According to PBE, the Ru-Rh compound RuRh (P-6m2) has a D(E) averaged from about 0.2 eV below to about 0.2 eV above EF of 1.168 states/eV per atom, an average band velocity magnitude at EF of 4.454 10⁵ m/s and a ΔE relative to the CuPt-type structure of -23.28 meV per atom. According to PBE, the hafnium titanium vanadium nitride HfTi3VN5 (Cm) (+2% equibiaxial strain in (100), other strain components zero) has a D(E) averaged from about 0.2 eV below to about 0.2 eV above EF of 0.414 states/eV per atom, an E(ε) − E(0) of 14.43 meV per atom and a ⟨σ∥⟩ (tension positive) of 11.42 GPa.